At the HISS level, nitrogen substituting for oxygen near the interface of amorphous SiO2 on amorphous InGaZnO4 (1.3 Å into the amorphous InGaZnO4 from interface 1, at a site bonded to 1 Ga + 2 In, Fermi level at the VBM of amorphous InGaZnO4, against N2 molecules and O2 molecules) (remark: one site in one model; includes a wider rearrangement of the stack; a lower state of another sort isn't counted; not converged with the cell's size; an unsure charge correction; not checked against measurements) shows a formation energy (charge +5) of -7.50 eV.
According to r2SCAN, interstitial O near the interface of amorphous Al2O3 on amorphous SiO2 (4.7 Å into the amorphous Al2O3 from interface 1, bonded to 2 Al + 1 O at charge +1, bonded to 3 Al at charge -2, Fermi level at the VBM of amorphous Al2O3, against O2 molecules) (remark: one site in one model; includes a wider rearrangement of the stack; not checked against measurements) has a formation energy (charge 0) of 0.38 eV.
According to rev-vdW-DF2, SiCl on Si-terminated tetragonal WSi2(112) with 14.5 preadsorbed Si atoms/nm² (1.24 nm² cell) (remark: this method missed its lab check on clean surfaces; the surface itself rearranges; the layer rearranges into a lower form than its reference; the search may have missed a lower arrangement of the layer) has a formation energy (against SiH4(g), HCl(g) and H2(g)) of -1.53 eV and a change in adsorption energy from the clean surface (positive if weaker) of -0.41 eV.
At the HSE06 level, zinc substituting for hafnium near the interface of amorphous HfO2 on amorphous In3GaZn2O8 (2.0 Å into the amorphous HfO2 from interface 1, at a site bonded to 8 O, Fermi level at the VBM of amorphous In3GaZn2O8, against hcp Zn and hcp Hf) (remark: one site in one model; includes a wider rearrangement of the stack; not converged with the cell's size; a hybrid's energy for a metal is a doubtful reference; not checked against measurements) shows a formation energy (charge -1) of 10.46 eV and a formation energy (charge -2) of 11.77 eV.
According to RPBE//rev-vdW-DF2, CF3C(O)CHC(CF)O on θ-CuAl2(101), Al/Cu termination (remark: the same calculation in rev-vdW-DF2 missed its lab check) has a formation energy (against H2O(g), CH4(g), HF(g) and H2(g)) of 9.71 eV.
At the optB88-vdW//rev-vdW-DF2 level, Al(dmap) adsorbed on Al-terminated NiAl(100) (dmap: 1-dimethylamino-2-propoxide) (remark: the same calculation in rev-vdW-DF2 missed its lab check) shows a formation energy (against Al(s), CH4(g), H2O(g), NH3(g) and H2(g)) of 1.37 eV.
At the rev-vdW-DF2 level, CH3CH(CH3)NC(CH2)NC(CH2)CH3 adsorbate on Al/Cu-terminated η2-CuAl(001) slab (axes b < c < a) (remark: this method missed its lab check) shows a formation energy (against CH4(g), NH3(g) and H2(g)) of 5.80 eV.
At the optB88-vdW//rev-vdW-DF2 level, CHC(C)N on Co/Si-terminated CoSi2(110) (remark: the same calculation in rev-vdW-DF2 missed its lab check) shows a formation energy (against CH4(g), NH3(g) and H2(g)) of 3.93 eV.